DFT results

aqueous In-P scission with OH⁻ as the etching species (In(OH)2(H2O)-PH2 cluster for InP), 6 further explicit waters, etchant at 1 mol/L, hydrolysis
functional: PBE0-D3(BJ)/SMD//B3LYP-D4
remark: this method missed its lab check; the change with temperature is unreliable; the metal has fewer neighbors than in many solids, so may react far more easily than its film; the metal may hold too few waters; ωB97M-V's barriers on metals are below measured ones
per-bond log10 TST rate (rate in s⁻¹) for 1 M etchant at T = 80 °C: -2.9

reaction Rh(acac)(cod)* → Rh(cyclo[CCH2CH2CHCHCH2CH2CH])(acac)* + H* on Rh(211), acac: acetylacetonate, cod: 1,5-cyclooctadiene
functional: rev-vdW-DF2
remark: this method puts whole depositions too far uphill; an adsorbate's ring lies on the surface, and has nearly left its metal
ΔE_rxn (species adsorbed separately): -0.44 eV

O vacancy near the interface of HfO2/SiO2 on Si(001) (model 2), 0.5 Å into the amorphous SiO2 from interface 1, the upper (001) face of Si against SiO2, total charge 0, reaction: Si-Si + H2O → Si-OH + H-Si
functional: r2SCAN
remark: one path at one site in one model; the bonds that change differ from those named; not checked against measurements
activation barrier in the forward direction: 2.45 eV
energy of the transition state relative to the final state: 2.39 eV
reaction energy (negative = exothermic): 0.07 eV

amorphous In-Zn-O with In:Zn = 2:1, In atom (bonded to 6 O; 3.84 Å from the defect) at an O vacancy (charge +2; the missing O was bonded to 3 In and 1 Zn; nearest metals In at 2.0 Å, Zn at 2.4 Å, In at 2.5 Å, In at 2.6 Å and Zn at 3.2 Å)
functional: HSE06 on r2SCAN geometries
remark: such values missed their lab check, which had only other elements; a learned potential made the glass
C_Q (e²qQ/h) of ¹¹⁵In: 186 MHz

SiBr2I2 adsorbed on Si-terminated ZrSi2(021) (c < a < b)
functional: detailed balance with unit sticking on r2SCAN+rVV10//rev-vdW-DF2
remark: the same calculation in rev-vdW-DF2 missed its lab check on binding energies; some starts fell apart, so it may be short-lived
log10 k_des(200 °C) in s⁻¹: 9.9
log10 k_des(300 °C) in s⁻¹: 11.1
log10 k_des(400 °C) in s⁻¹: 11.9

wurtzite GaN co-doped with Ca (8.33% of cation sites) and Ti (8.33% of cation sites), (0001) film at -2% biaxial strain, one quasi-random Ga40Ca4Ti4N48 cell, lowest unconstrained path found for polarization reversal in 48 formula units
functional: r2SCAN
remark: not checked against measurements
switching barrier E_b: 97.0 meV per formula unit

HCl adsorbed on Al-terminated RuAl(100) precovered with 5.6 Cl per nm², 1.07 nm² cell
functional: RPBE//rev-vdW-DF2
remark: the same calculation in rev-vdW-DF2 missed its lab check on clean surfaces; an adsorbed state may be short-lived; the search may have missed a lower arrangement of the layer; it binds differently on the clean surface
ΔE_ads relative to the clean surface (positive = weaker adsorption): -0.21 eV

Σ5 (310)[001] symmetric tilt coincidence-site-lattice boundary in CsCl-type IrAl with Co occupying the Al site, substituting for Al 2.0 Å from the boundary plane, one solute atom per 0.85 nm²
functional: r2SCAN
remark: not checked against measurements
segregation energy from substitutional solution in the IrAl bulk (negative when the solute is bound): 0.43 eV